At the DFT-HSE06 level, the Si(La)-H(i) complex in hexagonal lanthana (charge +1, spin 1/2, about C1 symmetry, nucleus: La with 7 O at 2.32 to 2.86 Å, 3.79 Å from the atom with the most spin) (remark: this charge is never the stable one; probably depends on the cell's size) shows a net spin on the atom (in its Voronoi cell) of 0.123 electrons, a net s spin on the atom (in its PAW sphere) of 0.002 electrons, a net p spin on the atom (in its PAW sphere) of 0.004 electrons, a net d spin on the atom (in its PAW sphere) of 0.052 electrons and a net f spin on the atom (in its PAW sphere) of 0.009 electrons.
At the r²SCAN on HSE06 geometries level, the F(O)-Ti(Hf) complex in HfSiO4 (hafnium orthosilicate) [I4_1/amd] (charge 0, spin 1/2, about Cs symmetry, nucleus: F with 1 Si at 1.65 Å and 1 Hf at 2.23 Å, part of the defect, 2.77 Å from the atom with the most spin) shows a net spin on the atom (in its Voronoi cell) of 0.019 electrons.
According to DFT-HSE06, Ti(Al) in 2H-aluminum nitride (charge 0, spin 1/2, about Cs symmetry, nucleus: Ti with 4 N at 1.96 to 2.06 Å, part of the defect and with the most spin) has a net spin on the atom (in its Voronoi cell) of 0.872 electrons, a net s spin on the atom (in its PAW sphere) of 0.007 electrons, a net p spin on the atom (in its PAW sphere) of 0.006 electrons and a net d spin on the atom (in its PAW sphere) of 0.829 electrons.
At the DFT-HSE06 level, La(Hf) in o-hafnia [Pca2_1] (charge 0, spin 1/2, about C1 symmetry, nucleus: Hf with 7 O at 2.04 to 2.25 Å, 3.13 Å from the atom with the most spin) (remark: a lower, rearranged state exists; the electron may be partly the host's own) shows a net spin on the atom (in its Voronoi cell) of -0.005 electrons and a net d spin on the atom (in its PAW sphere) of -0.004 electrons.
According to DFT-HSE06, the F(O)-F(i) complex in monoclinic zirconium dioxide [P2_1/c] (charge -1, spin 1/2, on the O site with 3 Zr at a mean 2.09 Å, about C1 symmetry, nucleus: F with 3 Zr at 2.19 to 2.34 Å, 1 F at 2.27 Å and 1 O at 2.39 Å, part of the defect, 2.31 Å from the atom with the most spin) has a net spin on the atom (in its Voronoi cell) of 0.015 electrons and a net p spin on the atom (in its PAW sphere) of 0.003 electrons.
According to DFT-HSE06, the Ga(Si)-Mn(i) complex in silicon-I (charge 0, spin 2, about Cs symmetry, nucleus: Si with 4 Si at 2.33 to 2.36 Å, 4.82 Å from the atom with the most spin, mean of 2 alike) has a net spin on the atom (in its Voronoi cell) of 0.015 electrons, a net s spin on the atom (in its PAW sphere) of 0.002 electrons and a net p spin on the atom (in its PAW sphere) of 0.008 electrons.
According to DD-PBE0 on HSE06 geometries, the Al(Si)-Sn(Si) complex in alpha-quartz silicon dioxide (charge 0, spin 1/2, about C1 symmetry, nucleus: Si with 4 O at 1.59 to 1.62 Å, 3.34 Å from the atom with the most spin) (remark: HSE06, which gave the structure, may spread the hole too far) has a net spin on the atom (in its Voronoi cell) of -0.001 electrons.
At the DD-PBE0 on HSE06 geometries level, the Cl(C)-Ti(Si) complex in 4H-silicon carbide (4H polytype, charge -1, spin 1, on the quasi-cubic site of C and the quasi-cubic site of Si, about Cs symmetry, nucleus: Si with 4 C at 1.82 to 1.94 Å, 2.69 Å from the atom with the most spin, mean of 2 alike) shows a net spin on the atom (in its Voronoi cell) of 0.044 electrons.
At the PBEsol on HSE06 geometries level, As(Ga) in 3C-gallium(III) phosphide (charge -1, spin 1/2, about C3v symmetry, nucleus: P with 4 Ga at 2.35 to 2.36 Å, 5.39 Å from the atom with the most spin, mean of 3 alike) (remark: a mean over unlike nuclei or directions) shows a net spin on the atom (in its Voronoi cell) of 0.013 electrons.
According to PBEsol on HSE06 geometries, Pb on Ga's site in wurtzite GaN [P63mc] (charge 0, spin 1/2, about C3v symmetry, nucleus: Ga with 4 N at 1.92 to 1.96 Å, 3.96 Å from the atom with the most spin, mean of 6 alike) has a net spin on the atom (in its Voronoi cell) of 0.002 electrons.
According to PBEsol on HSE06 geometries, W(Ge) in diamond-cubic germanium [Fd-3m] (at the measured lattice, charge -1, spin 1/2, about D2d symmetry, nucleus: Ge with 4 Ge at 2.45 Å, 6.17 Å from the atom with the most spin, mean of 4 alike) has a net spin on the atom (in its Voronoi cell) of 0.005 electrons.
According to DD-PBE0 on HSE06 geometries, the La(Hf)-V(O) complex in HfZrO4 (HZO) [Pc] (polar orthorhombic phase, Hf and Zr in alternate (001) planes, charge -2, spin 1/2, on the O site with 2 Hf and 1 Zr at a mean 2.11 Å, about C1 symmetry, nucleus: La with 7 O at 2.33 to 2.89 Å, part of the defect, 3.53 Å from the atom with the most spin) has a net spin on the atom (in its Voronoi cell) of 0.114 electrons.
According to PBEsol on HSE06 geometries, the F(O)-Zn(Sn) complex in cassiterite (stannic oxide) (charge 0, spin 1/2, about Cs symmetry, nucleus: Sn with 6 O at 1.99 to 2.16 Å, 2.16 Å from the atom with the most spin) has a net spin on the atom (in its Voronoi cell) of -0.006 electrons.
According to DFT-HSE06, the Cl(O)-F(O) complex in α-aluminum oxide [R-3c] (charge -1, spin 1/2, about C1 symmetry, nucleus: F with 3 Al at 1.80 to 2.03 Å and 1 O at 2.06 Å, part of the defect, 1.8 Å from the atom with the most spin) (remark: this charge is never the stable one) has a net spin on the atom (in its Voronoi cell) of 0.048 electrons and a net p spin on the atom (in its PAW sphere) of 0.021 electrons.
According to PBEsol on HSE06 geometries, Ni(Ti) in rutile titania [P4_2/mnm] (charge -2, spin 1, about D2h symmetry, nucleus: Ti with 6 O at 1.87 to 2.00 Å, 3.54 Å from the atom with the most spin, mean of 4 alike) has a net spin on the atom (in its Voronoi cell) of 0.017 electrons.